| Formula | Space group | Case | Theory | Remark | Result |
|---|---|---|---|---|---|
| orthorhombic Ba2HgS3 | Pnma | neutral sulfur vacancy (site 2 of 3), 48-site supercell | hybrid DFT (HSE06) | - | largest shift of a host atom 0.849 Å |
| monoclinic Sc3InAl3N7 | Cm | neutral oxygen interstitial defect, 42-site supercell | DFT (PBEsol) | - | calculated widest gap near the Fermi level 1.692 eV; calculated gap between filled and empty levels 1.692 eV |
| MoP2 | Cmc21 | Ni substituting for Mo, 1 in 12 | hybrid DFT (HSE06) | - | density of states within about 0.4 eV of the Fermi level 0.157 states/eV per atom |
| ZrNi2Si | - | (10-10) thin film, thickness ≈ 10 Å, indices referred to the ordered cell, Ru substituted for the outermost Ni | N12 | - | work function 3.64 eV |
| tetragonal ScTiCo2(1 1 0) | P4/mmm | slab thickness = 4.2 Å | PBEsol+SOC | - | work function 3.71 eV |
| tetragonal La2Au2Al(1 0 0) | P4/mbm | slab thickness = 11.8 Å | hybrid DFT (HSE06) | - | density of states within about 0.2 eV of the Fermi level 0.553 states/eV per atom |
| cubic NiBiSe(0 0 1) | P213 | slab thickness = 9.2 Å | DFT (r2SCAN) | - | calculated band gap 0.00 eV |
| Ti5AlSb2 | C2/c | - | DFT (r2SCAN) | - | lattice constant a 11.68 Å; lattice constant b 10.46 Å; lattice constant c 5.210 Å |
| AlGaGe2O7 | Cc | - | TPSS | - | electron effective mass 0.34 m_e |
| Mg6Pt5Ag | P2/m | - | DFT (PBEsol) | - | elastic Debye temperature 314.6 K |
| monoclinic ordered Sn0.6Ge0.4 | Cm | neutral tin vacancy (site 2 of 6), 30-atom cell, Ge-rich growth conditions | DFT (LDA) | doubtful: it includes the strain energy of another functional's geometry | formation energy 2.12 eV |
| Ag2CdSiS2Se2 | Fmm2 | - | PET-OMAD-S (machine-learned potential) | - | volume 23.2 Å³/atom |
| orthorhombic MgInBi | Pnma | - | r2SCAN+SOC | - | density of states within about 0.4 eV of the Fermi level 0.242 states/eV per atom |
| YAlGe | I4/mmm | - | optB88-vdW | - | density of states within about 0.4 eV of the Fermi level 0.426 states/eV per atom |
| trigonal TaW3S7Te | P3m1 | selenium-for-sulfur substitution (site 3 of 7), site fraction 1/28 | r2SCAN+D3(BJ) | - | density of states within about 0.4 eV of the Fermi level 0.204 states/eV per atom |
| rhombohedral Mg2Sc2Ag3(0001) | R-3m | slab thickness = 7.1 Å | r2SCAN+SOC | - | surface energy 0.78 J/m2 |